Calculated properties

LDA on r2SCAN+rVV10 geometries gives an unsupported 8-cation-layer HfO2 (-101) slab cleaved from the monoclinic P21/c phase (with 3 NH3 taken up on each face per 35 Å² cell) (remark: not checked against measurements; some molecules are loosely bound and turn easily; sensitive to the arrangement of H) an absolute vacuum-level difference between the two surfaces of 0.01 eV.